Calculated properties

DFT-r2SCAN gives the (121) facet of Pr3Pd4Ge4 (space group Immm) an adsorption energy of the undissociated H2O molecule with the r²SCAN meta-GGA of -0.85 eV.
DFT-r2SCAN predicts that the (0001) surface of Zr2SnN (space group P63/mmc) has an adsorption energy of the undissociated H2O molecule with the r²SCAN meta-GGA of -0.81 eV.
DFT-r2SCAN gives the (111) facet of L12 TiIr3 an adsorption energy of the undissociated H2O molecule with the r²SCAN meta-GGA of -0.80 eV.
DFT-r2SCAN predicts that the (010) surface of La2Ir3Sn5 (space group Ibam) has an adsorption energy of the undissociated H2O molecule with the r²SCAN meta-GGA of -0.78 eV.
DFT-r2SCAN gives the (100) surface of Zr3Al (space group Pm-3m) an adsorption energy of the undissociated H2O molecule with the r²SCAN meta-GGA of -0.87 eV.
DFT-r2SCAN gives the (11-20) facet of V2Mn3Ga (space group P-3m1) an adsorption energy of the undissociated H2O molecule with the r²SCAN meta-GGA of -0.78 eV.
DFT-r2SCAN predicts that the (11-20) facet of MnFe6Ga6 (space group R-3m) has an adsorption energy of the undissociated H2O molecule with the r²SCAN meta-GGA of -0.54 eV.
DFT-r2SCAN gives the (10-12) facet of Zr2Ni3Si (space group P63/mmc) an adsorption energy of the undissociated H2O molecule with the r²SCAN meta-GGA of -1.13 eV.
DFT-r2SCAN predicts that the (0001) facet of LuNi5 (space group P6/mmm) has an adsorption energy of the undissociated H2O molecule with the r²SCAN meta-GGA of -0.84 eV.
DFT-r2SCAN predicts that the (001) facet of CaScSb (space group I4/mmm) has an adsorption energy of the undissociated H2O molecule with the r²SCAN meta-GGA of -0.76 eV.
DFT-r2SCAN predicts that the (102) facet of Hf2Ti3Ge4 (space group P21/c) has an adsorption energy of the undissociated H2O molecule with the r²SCAN meta-GGA of -1.08 eV.
DFT-r2SCAN gives the (001) facet of HfCuGe2 (space group P4/nmm) an adsorption energy of the undissociated H2O molecule with the r²SCAN meta-GGA of -0.92 eV.
DFT-r2SCAN gives the (121) facet of Mn2Ga3 (space group P4/m) an adsorption energy of the undissociated H2O molecule with the r²SCAN meta-GGA of -0.44 eV.
DFT-r2SCAN predicts that the (010) facet of ScGa2 (space group Cmmm) has an adsorption energy of the undissociated H2O molecule with the r²SCAN meta-GGA of -0.87 eV.
DFT-r2SCAN predicts that the (112) facet of YCoGa5 (space group P4/mmm) has an adsorption energy of the undissociated H2O molecule with the r²SCAN meta-GGA of -0.85 eV.
DFT-r2SCAN gives the (001) facet of Hf2Te (space group C2/m) an adsorption energy of the undissociated H2O molecule with the r²SCAN meta-GGA of -0.79 eV.